Calculated properties

crystal; case; method; remark; result
SiH3SiHSiH3 adsorbed on Si-terminated Mo5Si3(110); -; rev-vdW-DF2; this method missed its lab check; formation energy relative to SiH4(g) and H2(g) -1.59 eV
interstitial O2 in amorphous InGaZnO_x (In:Ga:Zn = 1:1:2); averaged over sites adjacent to voids, EF at the CBM, relative to O2 gas; HSE06 (relaxed in HSE06); "a learned potential made the glass; not checked against measurements, and a related check on crystals missed; without dispersion"; "defect formation energy E^f[X^q] for q = -1 0.30 eV; defect formation energy E^f[X^q] for q = -2 -0.27 eV"